Computed values

am-SiO2 with a surface OH concentration of 4.1 per nm², C atom (in a molecule with no bond to the surface; bonded to 2 H, C and S) of intact adsorbed EtSH, adsorbed at a surface density of 0.69 × 10¹⁴ per cm² by r2SCAN ΔSCF on r2SCAN+rVV10 geometries (remark: its lab check passed, but had no case like this; one small patch, and a learned potential made the glass; the surface is metastable, as it has a lower form) -> C 1s core-electron binding energy (CEBE) from the adsorbate-free substrate's vacuum level on a scale anchored to one measured line 291.07 eV
Ru(0001), with a quarter layer of O in hcp hollows (2×2), C atom (in C14H17Ru; bonded to 3 C and Ru; one of 2 alike) of the adsorbed product of the step Ru(EtCp)2 → C14H17Ru* + H* (Ru(EtCp)2 dissociates at a C-H bond of an ethyl's CH3), coverage 0.99 per nm² by RPBE ΔSCF on r2SCAN+rVV10 geometries (remark: its lab check passed, but had no case like this; the product may have lower forms; the hole is probably overscreened in this small cell) -> C 1s core-level binding energy relative to EF (calibrated against one experimental peak) 284.79 eV
pristine monoclinic HfO2(-111), C atom (bonded to 2 H and 2 C; one of 2 alike) of intact adsorbed Ru(EtCp)2, adsorbed at a surface density of 0.76 × 10¹⁴ per cm² by PBEsol ΔSCF on r2SCAN+rVV10 geometries (remark: its lab check passed, but had no case like this) -> C 1s core-electron binding energy (CEBE) from the adsorbate-free substrate's vacuum level on a scale anchored to one measured line 290.41 eV
bare Mo(110), C atom (in C2H5S; bonded to 2 H, C and S) of the adsorbed product of the step EtSH → SEt* + H* (EtSH dissociates at a bond to H), coverage 0.89 per nm² by PBEsol ΔSCF on r2SCAN+rVV10 geometries (remark: its lab check passed, but had no case like this; the product may have lower forms) -> C 1s core-level binding energy relative to EF (calibrated against one experimental peak) 284.97 eV
amorphous Al2O3 with 7.2 OH per nm², C atom (bonded to 3 H and C) of intact adsorbed RuCpEt(CO)2, coverage 0.90 per nm² by HSE06 ΔSCF on r2SCAN+rVV10 geometries (remark: its lab check passed, but had no case like this; one small patch, and a learned potential made the glass; the surface is metastable, as it has a lower form) -> C 1s core-electron binding energy (CEBE) from the adsorbate-free substrate's vacuum level on a scale anchored to one measured line 289.84 eV
Cl–Si(100)(2×1) with one Si–Cl bond per dimer atom, C atom (bonded to 3 H and C) of intact adsorbed BuNH2, adsorbed at a surface density of 0.85 × 10¹⁴ per cm² by HSE06 ΔSCF on r2SCAN+rVV10 geometries -> C 1s core-electron binding energy (CEBE) from the adsorbate-free substrate's vacuum level on a scale anchored to one measured line 290.46 eV